Computed values

PtPdNi2Ge4 [Pm, No. 6], ε_[001] = -3%, uniaxial by PBE => maximum first-shell Ni–neighbour separation r_max 2.965 Å, average transverse strain 1.046 %
NiSi [Pmmn, No. 59], +2.4% isotropic strain within the (010) plane by PBEsol => maximum first-shell Ni–neighbour separation r_max 2.398 Å, εzz (z normal to the (010) plane) -3.095 %
Ni3Cu3Sn2 [Pmm2], +1.2% biaxial strain in the (001) plane by LDA => maximum first-shell Ni–neighbour separation r_max 2.696 Å, εzz (z normal to the (001) plane) -1.468 %
Ni3Ag3Sn2 [Pmm2, No. 25], ε_[001] = +0.8%, uniaxial by PBE => maximum first-shell Ni–neighbour separation r_max 3.273 Å, average transverse strain -0.269 %
Fe3PtNi8 [Pmmm, No. 47], -1.5% isotropic strain within the (100) plane by PBEsol => maximum first-shell Ni–neighbour separation r_max 2.583 Å, εzz (z normal to the (100) plane) 1.717 %
marcasite-type NiSb2, -1.2% isotropic strain within the (001) plane by PBE => maximum first-shell Ni–neighbour separation r_max 2.590 Å, εzz (z normal to the (001) plane) 1.018 %
Co4Pt2TiNiAl8 [Imm2, No. 44] by PBE => maximum first-shell Ni–neighbour separation r_max 2.831 Å
Fe2CoNi [Pmmm], +2% biaxial strain in the (100) plane by PBEsol => maximum first-shell Ni–neighbour separation r_max 2.547 Å, εzz (z normal to the (100) plane) -1.371 %
MnCoNi6 [Pmm2, No. 25], ε_[010] = -1%, uniaxial by PBEsol => maximum first-shell Ni–neighbour separation r_max 2.524 Å, average transverse strain 0.290 %
PtNiSi2 [Pmn21, No. 31] by PBE => maximum first-shell Ni–neighbour separation r_max 2.834 Å
Cu2NiSn [Cmcm, No. 63], -0.5% isotropic strain within the (001) plane by PBE => maximum first-shell Ni–neighbour separation r_max 2.853 Å, εzz (z normal to the (001) plane) 0.468 %
Pt3NiSi4 [Pmc21, No. 26] by PBE => maximum first-shell Ni–neighbour separation r_max 2.882 Å
NiCu [Cmmm], at 6 GPa by PBE => maximum first-shell Ni–neighbour separation r_max 2.913 Å, volume change -3.209 %
Sr3Ni2O5 [Immm, No. 71], +1.2% isotropic strain within the (100) plane by PBE => maximum first-shell Ni–neighbour separation r_max 1.961 Å, εzz (z normal to the (100) plane) -0.741 %
Ag3Cu2NiSn2 [Pmm2], -1.5% biaxial strain in the (010) plane by PBEsol => maximum first-shell Ni–neighbour separation r_max 2.889 Å, εzz (z normal to the (010) plane) 1.878 %
IrNi5Cu2Al8 [Cmmm, No. 65], ε_[100] = +1.2%, uniaxial by PBEsol => maximum first-shell Ni–neighbour separation r_max 2.522 Å, average transverse strain -0.531 %